Calculated properties

At the BEEF-vdW level, CsK3AuCl3 (Pm-3m) shows an energy of mixing from K4AuCl3 and Cs4AuCl3 in the Pm-3m structure of 21.45 meV/atom, a Poisson's ratio (Hill average) of 0.278, a longitudinal speed of sound in a polycrystal of 2.785 km/s, a transverse speed of sound in a polycrystal of 1.545 km/s and an elastic Debye temperature of 150.9 K.